Computed values

1. bare m-HfO₂(001) surface, surface Hf atom (bonded to 4 O, and to O of the adsorbate; 0.9 Å below the adsorbate-free surface's top heavy atom) beside intact adsorbed iPrOH, coverage 0.95 per nm²: r2SCAN ΔSCF on r2SCAN+rVV10 geometries (remark: its lab check passed, but had no case like this; the surface is metastable, as it has a lower form; at best metastable, as a reacted form is lower; a bond of the surface opens; less sure for a transition metal in a compound) Hf 4f7/2 CLS relative to the substrate component 0.26 eV, Hf 4f7/2 initial-state shift vs. the substrate line 0.01 eV, final-state (screening) contribution to the Hf 4f7/2 binding energy shift from the substrate line 0.25 eV
2. dried amorphous SiO2, with strained, exposed Si and 1.4 free OH per nm², Hf atom (bonded to 2 H and 12 C) of intact adsorbed HfCp2Me2, coverage 0.69 per nm²: HSE06 ΔSCF on r2SCAN+rVV10 geometries (remark: not checked against measurements; one small patch, and a learned potential made the glass; the surface is metastable, as it has a lower form; partly dissociated, with a bond stretched by over 18%; at best metastable, as a reacted form is lower; less sure for a transition metal in a compound) core-level Hf 4f7/2 binding-energy shift (relative to Hf bonded to 12 C in gaseous HfCp2Me2) 1.97 eV
3. β-Si3N4(0001) with 6.0 OH and 6.0 NH per nm², Hf atom (in C11H24HfN3; bonded to 3 N and 5 C, and to O of the surface) of reacted HfCp(NMe2)3 (turned into C11H24HfN3 (with H from the slab, on O)), coverage 0.67 per nm²: HSE06 ΔSCF on r2SCAN+rVV10 geometries (remark: not checked against measurements; the surface is metastable, as it has a lower form; other products may be lower; less sure for a transition metal in a compound) Hf 4f7/2 core-electron binding energy shift (ΔCEBE) from Hf attached to 3 N and 5 C in gaseous (C5H5)Hf[N(CH3)2]3 0.70 eV